r2SCAN meta-GGA predicts that cubic ZnS:In (F-43m) with In_Zn on 3.12% of Zn sites, 8.0×10²⁰ cm⁻³ (periodic dopants in the neutral charge state, lattice vectors of the r2SCAN-relaxed undoped host, spin-orbit effects omitted) (remark: not checked against measurements; its carriers are neither clearly free nor bound) has an energy shift of the top of the valence band on doping, with the cores of the host atoms lined up of 0.002 eV, an unfolded weight at the valence band edge Ev of 98 %, an In-projected weight of the valence-band edge of 0.4 % and a minority-spin VBM minus majority-spin VBM of 0.015 eV.
LAK on r2SCAN geometries gives Zn2SnO4 (P4122) with 25% of the Sn sites occupied by Ce (3.1×10²¹ cm⁻³) (periodic dopants in the neutral charge state, lattice vectors of the r2SCAN-relaxed undoped host, spin-orbit effects omitted) (remark: not checked against measurements) an energy shift of the top of the valence band on doping, with the cores of the host atoms lined up of 0.000 eV, an unfolded weight at the valence band edge Ev of 94 %, a Ce-projected weight of the valence-band edge of 0.9 %, a CBM shift upon doping, with host-core alignment of 0.330 eV, a spectral weight retained by the conduction band edge of 68 % and a Ce character of the CBM of 15 %.
r2SCAN meta-GGA gives α-Ga2O3 (R-3c) with Sb on 6.25% of the Ga sites (2.6×10²¹ cm⁻³) (periodic array of neutral dopants, at the undoped r2SCAN lattice, no spin-orbit coupling) (remark: not checked against measurements) an energy shift of the top of the valence band on doping, with the cores of the host atoms lined up of -0.046 eV, an unfolded weight at the valence band edge Ev of 94 % and a Sb-projected weight of the valence-band edge of 0.7 %.
r2SCAN meta-GGA predicts that BN in the cubic F-43m structure with 6.25% of the N atoms replaced by C (5.3×10²¹ cm⁻³) (periodic dopants in the neutral charge state, lattice vectors of the r2SCAN-relaxed undoped host, spin-orbit effects omitted) (remark: not checked against measurements) has an energy shift of the top of the valence band on doping, with the cores of the host atoms lined up of 0.558 eV, an unfolded weight at the valence band edge Ev of 85 %, a C-projected weight of the valence-band edge of 14 %, a CBM shift upon doping, with host-core alignment of 0.224 eV, a spectral weight retained by the conduction band edge of 99 % and a C character of the CBM of 2.0 %.
TASK on r2SCAN geometries predicts that Zn2SnO4 (P4122) with Si on 12.5% of the Zn sites (3.1×10²¹ cm⁻³) (periodic array of neutral dopants, site beside 4 O, at the undoped r2SCAN lattice, site symmetry 1, no spin-orbit coupling) (remark: not checked against measurements; the host is distorted throughout the cell) has an energy shift of the top of the valence band on doping, with the cores of the host atoms lined up of -0.047 eV, an unfolded weight at the valence band edge Ev of 60 % and a Si-projected weight of the valence-band edge of 0.1 %.
r2SCAN on r2SCAN+rVV10 geometries predicts that 2H-MoTe2 (P63/mmc) with Ru on 4.17% of the Mo sites (5.4×10²⁰ cm⁻³) (bulk layered crystal, periodic array of neutral dopants, at the undoped r2SCAN+rVV10 lattice, site symmetry mm2, no spin-orbit coupling) (remark: not checked against measurements; another form is close in energy, and other methods may prefer it) has an energy shift of the top of the valence band on doping, with the cores of the host atoms lined up of -0.062 eV, an unfolded weight at the valence band edge Ev of 86 %, a Ru-projected weight of the valence-band edge of 3.5 %, a CBM shift upon doping, with host-core alignment of -0.008 eV, a spectral weight retained by the conduction band edge of 75 % and a Ru character of the CBM of 4.8 %.
r2SCAN meta-GGA gives Lu-substituted R3m InGaZnO4 (Ga-site fraction 6.25%, dopant density 7.7×10²⁰ cm⁻³) (gallium and zinc occupying different crystal layers, neutral dopant superlattice, r2SCAN cell parameters of the undoped host, SOC excluded) (remark: not checked against measurements) an energy shift of the top of the valence band on doping, with the cores of the host atoms lined up of 0.007 eV, an unfolded weight at the valence band edge Ev of 99 %, a Lu-projected weight of the valence-band edge of 0.2 %, a CBM shift upon doping, with host-core alignment of 0.069 eV, a spectral weight retained by the conduction band edge of 98 % and a Lu character of the CBM of 0.9 %.
r2SCAN meta-GGA predicts that the F-43m phase of ZnSe with Ga-for-Zn substitution at 6.25% of the Zn positions (doping level 1.4×10²¹ cm⁻³) (periodic dopants in the neutral charge state, lattice vectors of the r2SCAN-relaxed undoped host, spin-orbit effects omitted) (remark: not checked against measurements; its carriers are neither clearly free nor bound) has an energy shift of the top of the valence band on doping, with the cores of the host atoms lined up of -0.034 eV, an unfolded weight at the valence band edge Ev of 99 %, a Ga-projected weight of the valence-band edge of 0.5 % and a minority-spin VBM minus majority-spin VBM of 0.020 eV.